r2SCANh predicts that grossular garnet Ca3Al2Si3O12 has an ε_inf of 2.98, a wavenumber of the lowest optical phonon at the Γ point of 155 cm⁻¹ and a highest Γ-point phonon frequency including LO–TO splitting of 1022 cm⁻¹. r2SCAN with the gap of HSE06, with independent particles gives ZnS [R3m] a thin-film extinction coefficient (k) at λ = 532 nm of 0.00 and a film n at 532 nm of 2.39. DFT-r2SCAN predicts that NiV11O18 [P1] (remark: the magnetic order is undecided) has a maximum magnetic moment on an individual atom of 1.51 Bohr magnetons, a magnetisation μ_0M of 0.74 T, a magnitude of the spin polarization at the Fermi level of 100 % and an E(lowest non-FM order) − E(FM) of -18 meV per magnetic atom. r2SCAN+D4 gives AlS [R3m] an E_exf per unit area of 12.9 meV/Å². DFT-HSE06 gives Ba6ZrS8 [Fm-3m] a theoretical minimum direct energy gap of 3.18 eV. DFT-HSE06 gives chalcopyrite AgInS2 [I-42d] a theoretical energy band gap of 1.47 eV. As measured, it has a band gap of 1.9 eV (chalcopyrite). AMSET without the carriers' screening of phonons (r2SCAN's bands fitted to HSE06's, with spin-orbit coupling) predicts that Cd4BeS5 [I-4] has an AMSET-calculated hole mobility μ_h at 900 K of 4 cm²/(V s), a peak thermoelectric power factor (PF) for holes calculated with AMSET at 900 K of 12.0 μW/(cm K²), an AMSET-predicted Seebeck coefficient α at n_h = 10¹⁹ cm⁻³ and T = 900 K of 545 μV K⁻¹, a ZT_max (p-type, T = 900 K, κ_ph assumed) of 0.74, a second-best-axis μ_p at 900 K computed with AMSET of 4 cm²/(V s) and an intrinsic hole–polar-phonon scattering rate at 900 K of 391.8 per ps. r2SCAN+U gives Mg5O2(AsO4)2 [P-1] (spin-unpolarized) a shear modulus of 44.4 GPa and a Young's modulus E of 110 GPa. DFT-HSE06 gives SrLa2WO7 [P21/c] a theoretical minimum direct energy gap of 4.58 eV. DFT-r2SCAN gives YCoGa3Ge [Cmcm] a logarithmic average phonon frequency ω_log in r2SCAN of 14.3 meV and a r2SCAN-calculated λ × mean-squared phonon energy of 99 meV². r2SCAN+rVV10 gives MgBe2Te3 [Cmc21] (temperature: 300) a lattice thermal conductivity along the most conductive direction at room temperature (BTE, r2SCAN) of 17.89 W/m-K, a direction-averaged phonon thermal conductivity of the isotopically pure crystal at room temperature from the Boltzmann transport equation with r2SCAN of 19.80 W/m-K, a Γ_4ph/Γ_total of heat-carrying phonons at room temperature (r2SCAN, BTE) of 12.0 %, a phonon mean free path at 50% cumulative lattice thermal conductivity at room temperature (BTE, r2SCAN) of 119.2 nm, a lattice thermal conductivity along the a axis at room temperature from the Boltzmann transport equation with r2SCAN of 15.28 W/m-K and a lattice thermal conductivity along the b axis at room temperature (BTE, r2SCAN) of 16.91 W/m-K. DFT-r2SCAN predicts that a L12 YPd3(1 1 0) slab has a surface energy γ of 1.63 J/m².